Calculations on the reaction Si-N + HCl → Si-Cl + H-N of one molecule with one Si-N bond in a-Hf$_{2}$Si$_{2}$O$_{5}$N$_{2}$ (unreacted molecule adjacent to a typical bond of 1.72 Å, Si bonded to 2 O and 2 N, leaving N to 3 Si at 109° and 128° to it) with r2SCAN+rVV10 (remark: a learned potential made the glass; other bonds change too) yield a distance between the attacked Si and the leaving N of 1.74 angstrom, a Si–Cl distance (attacked atom to the molecule's Cl) of 2.89 angstrom, a Cl–H distance (Cl from the molecule, H the transferred atom) of 1.30 angstrom and a N(leaving)–H(transferred) distance of 2.38 angstrom.

Calculations on a surface Ir atom (bonded to 9 Ir, and to F of the adsorbate; 1.2 Å below the adsorbate-free surface's top heavy atom; one of 2 alike) beside intact adsorbed TiF4 on (2×2)-O_fcc/Ir(111) at θ_O = 0.25 (adsorbed at a surface density of 0.98 × 10¹⁴ per cm²) with PBEsol ΔSCF on r2SCAN+rVV10 geometries (remark: its lab check passed, but had no case like this; partly dissociated, with a bond stretched by over 18%; a bond of the surface opens) yield an Ir 4f7/2 core-level binding energy relative to E$_{F}$ (calibrated against one experimental peak) of 60.61 eV and an Ir 4f7/2 BE shift from the substrate signal of -0.20 eV.

Calculations on the reaction 1/2 O2(g) → O(surface) on Ge(110):H (1 ML H on the top Ge atoms) after adsorption of 1.5 O per nm² (A = 1.36 nm² per surface cell) with r2SCAN+rVV10 (remark: this method missed its lab check on metals) yield an average reaction energy from zero to this coverage of -2.65 eV and a mean ΔE$_{rxn}$ from 0.7 nm⁻² up to this coverage of -2.74 eV.

Calculations on HF-induced splitting of Hf(OH)$_{3}$-OHf(OH)$_{3}$ (HfO$_{2}$ model cluster) at its Hf–O bond under aqueous conditions (1 further explicit water, [etchant] = 1 M, path with the metal binding the incoming group first) with PBE0-D3(BJ)/SMD//B3LYP-D4 (remark: this method missed its lab check; the metal has fewer neighbors than in many solids, so may react far more easily than its film; the metal may hold too few waters; ωB97M-V's barriers on metals are below measured ones; forms with a further bridge, which can be much lower, were left out) yield a ΔG‡(25 °C, largest rise from reactants or any earlier minimum) of 61.6 kJ/mol and a log10 of the Eyring rate constant per bond (s⁻¹) at 25 °C and 1 M etchant of 2.0.

Calculations on I trapped at a vacancy of Al in IrAl (space group Pm$\bar{3}$m, cubic) (I coordinated by 8 Ir and 6 Al, vacancy formation energy included, I from HI releasing H$_{2}$, removed Al referenced to elemental Al) with RPBE on rescaled r2SCAN geometries (remark: not checked against measurements; the real crystal is probably full of vacancies, unlike this ideal one) yield a dissolution energy neglecting zero-point vibrations of 7.76 eV and a zero-point-corrected dissolution energy (zero-point term from r²SCAN) of 7.78 eV.

Calculations on a Zn atom (bonded to 4 O; to 5 O without the defect; 3.46 Å from the defect) at an O vacancy with one H 2.7 Å away (charge -1; as H on metal; the missing O was bonded to 1 In and 2 Zn; the metals nearest to the vacant site are Zn at 1.2 Å, Zn at 1.8 Å, In at 2.3 Å, Ga at 2.9 Å and Ga at 2.9 Å) in amorphous InGaZnO$_{4}$ with LAK on r2SCAN geometries (remark: such values missed their lab check; a learned potential made the glass; metals trap two of the electrons, and in HSE06 such forms are almost never as stable as charge +1; the sign means little, as η is near 1) yield a ⁶⁷Zn NMR quadrupolar coupling parameter C_Q of -26.1 MHz.

Calculations on the recoil ejection of O from the surface of bare tetragonal SrTiO3(001), SrO-ended (kick along the outward normal to the O atom, which has 1 O-Ti and 4 O-Sr bonds to the surface and is outermost, 1.21 nm² cell at 0 K, one trajectory after a recoil of 10.05 eV) with r2SCAN molecular dynamics (remark: the fragment may still share charge with the slab where its flight was stopped) yield a surface-normal KE of O (t = 4.98 fs) of 9.04 eV, a surface-normal KE of O (t = 10.36 fs) of 7.45 eV, a surface-normal KE of O (t = 15.29 fs) of 6.08 eV, a surface-normal KE of O (t = 21.96 fs) of 4.68 eV, a surface-normal KE of O (t = 29.52 fs) of 3.72 eV and a surface-normal KE of O (t = 36.47 fs) of 3.16 eV.

Calculations on a Ga atom (bonded to 5 O; 3.33 Å from the defect) at interstitial H (charge -1; as H on metal; nearest metals Ga at 1.9 Å, Ga at 2.0 Å, In at 2.0 Å, Zn at 2.6 Å and In at 3.3 Å) in amorphous indium gallium zinc oxide with an atomic ratio of In:Ga:Zn = 2:3:1 with LAK on r2SCAN geometries (remark: such values missed their lab check; a learned potential made the glass; usually not the lowest form at this charge) yield a ⁷¹Ga quadrupole coupling C_Q (eQV_zz/h) of 14.2 MHz.

With HSE06//r2SCAN+rVV10, we obtain for rearranged bare monoclinic ZrO$_{2}$(001) after adsorption of 8.4 HF/nm² (A = 1.07 nm² per surface cell) (remark: a rebuilt layer, which a real surface needn't reach) a valence band maximum of the slab's upper half relative to vacuum of -8.70 eV and a conduction band minimum of the slab's upper half relative to vacuum of -2.98 eV.

With r2SCAN molecular dynamics, we obtain for the recoil ejection of SiI from the surface of H-terminated Si(100)-(2×1) (initially one H per dimer atom) with 6.8 H atoms per nm² replaced by I (single 27.43 eV recoil event, entire SiI fragment knocked perpendicularly away from the surface, initially held by 3 Si–Si bonds with its Si atom 2.45 Å lower than the highest atom, lateral cell area 1.18 nm², 0 K) a ΔPE at 67.3 fs of 7.26 eV, a ΔPE at 77.73 fs of 7.89 eV, a ΔPE at 88.36 fs of 8.39 eV, a ΔPE at 134.21 fs of 9.19 eV and a ΔPE at 147.35 fs of 9.27 eV.

Calculations on gaseous Sc(MeCp)3 (name: tris(methylcyclopentadienyl)scandium) with binary-encounter-Bethe (BEB) theory on G0W0 levels//ωB97X-D3(BJ) (remark: not checked against measurements) yield a total electron impact ionisation cross-section at 50 eV of 48.6 Å², a total electron impact ionisation cross-section at 70 eV of 50.7 Å², a total electron impact ionisation cross-section at 100 eV of 48.7 Å², a total electron impact ionisation cross-section at 200 eV of 38.1 Å², a total electron impact ionisation cross-section at 500 eV of 22.1 Å² and a total electron impact ionisation cross-section at 1000 eV of 13.3 Å².

Calculations on the aqueous oxidation of the Si-P bond of SiH2(OH)-PH2 (a cluster model of phosphorus-doped silicon) by H2O2 with HF (3 further explicit waters, etchant at 1 mol/L, its parts already together, a second alternative to the lowest path found, multistep oxidation) with ωB97M-V/SMD//B3LYP-D4 (remark: this method missed its lab check) yield a ΔG‡(25 °C, largest rise from reactants or any earlier minimum) of 112.2 kJ/mol.

With r²SCAN, we obtain for an extra Ag atom in amorphous Al3O3N (charge +1, mean over cells) (remark: a learned potential made the glass) a Bader charge of silver (Ag) at the saddle point of the diffusion hop of 0.51 e, a total magnetic moment at the transition state of migration of 0.0 μ_B, a d$_{NN}$(Ag) at the migration transition state of 2.15 angstrom and a host strain energy at the saddle point of the hop of 2.47 eV.

Calculations on the gas-phase dissociation PMe2(tBu) → PMe(tBu) + CH3 with B2GP-PLYP-D3(BJ)//ωB97X-D3(BJ) (remark: not checked against measurements) yield a ΔE$_{diss}$(0 K) of 3.02 eV.

Calculations on the product complex of the gas-phase protolysis Nb(N(CH3)2)5 + H2O2 → Nb(N(CH3)2)4(OOH) + HN(CH3)2 (singlet) with PW6B95-D3(BJ)//ωB97X-D3(BJ) (remark: not checked against measurements) yield an enthalpy relative to the separated reactants at 298 K of -117.7 kJ/mol.

Calculations on an intermediate of the gas-phase ligand exchange Mo((CH3)3CN)2Cl2 + AlH3 → MoH((CH3)3CN)2Cl + AlH2Cl (S = 0, new bonds formed and old bonds not yet broken) with PBE0-D3(BJ)//ωB97X-D3(BJ) (remark: not checked against measurements) yield an enthalpy relative to the separated reactants at 298 K of -128.7 kJ/mol.